Sc2TeSe2 (space group Immm, No. 71) / r²SCAN+rVV10 / √⟨u_a²⟩ of Se at 298 K 0.095 angstrom / Se rms displacement from equilibrium along b, ⟨u_b²⟩^(1/2), at 298 K 0.076 angstrom / root-mean-square displacement of selenium along the c axis at 298 K 0.104 angstrom
HgGa2Se2 (space group R-3m, No. 166), valence-band holes / HSE06 + SOC / maximum power factor divided by relaxation time at 300 K with a Seebeck coefficient magnitude of at least 100 μV/K 8.6 ×10¹⁰ W/(m K² s) / maximum power factor divided by relaxation time at 600 K with a Seebeck coefficient magnitude of at least 100 μV/K 28 ×10¹⁰ W/(m K² s)
Mg15Si (space group P-6m2, No. 187) / r²SCAN / vibrational Helmholtz energy A_vib at 50 K 33 meV per atom / vibrational Helmholtz energy A_vib at 100 K 30 meV per atom / vibrational Helmholtz energy A_vib at 200 K 14 meV per atom / vibrational Helmholtz energy A_vib at 298 K -13 meV per atom / vibrational Helmholtz energy A_vib at 600 K -138 meV per atom / vibrational Helmholtz energy A_vib at 1000 K -364 meV per atom
K2SnBr6 (space group P4/mnc) / r²SCAN and r²SCAN+rVV10 (remark: has imaginary modes) / largest ωLO among the polar modes 236 cm-1
LiYS2 (space group R-3m, No. 166), valence-band holes / r²SCAN + SOC / Seebeck coefficient α for a doping density of 1e+18/cm³ at 600 K 650 μV/K / Seebeck coefficient α for a doping density of 1e+19/cm³ at 600 K 452 μV/K / Seebeck coefficient α for a doping density of 1e+20/cm³ at 600 K 256 μV/K / Seebeck coefficient α for a doping density of 1e+21/cm³ at 600 K 106 μV/K
Sr6GaRu2O12 (space group C2/m, No. 12) / r²SCAN / rms atomic displacement of strontium per Cartesian direction at 0 K 0.040 angstrom / rms atomic displacement of gallium per Cartesian direction at 0 K 0.035 angstrom / rms atomic displacement of ruthenium per Cartesian direction at 0 K 0.029 angstrom / rms atomic displacement of oxygen per Cartesian direction at 0 K 0.061 angstrom
BaSrLaNbO6 (space group P222, No. 16) / r²SCAN (remark: has imaginary modes; without LO-TO splitting) / highest phonon wavenumber at q = 0 (without LO–TO splitting) 765 cm-1
RbSc(SeO3)2 (space group P6_3mc, No. 186) / r²SCAN / optical dielectric constant 3.12 / ionic part of the relative permittivity 6.58 / refractive index 1.77 / refractive index anisotropy (Δn) 0.227 / R (below Eg) 0.077 / electronic polarizability αe 16.6 Å³ per formula unit